Calculated properties

r2SCAN+D3(BJ) run on ScBi4SbTe9 (No. 8), 2D sheet, 1L finished: ΔHf = -0.37 eV per atom
HSE06 hybrid DFT run on Li2MnTeO6 (C2) finished: ΔHf = -1.58 eV per atom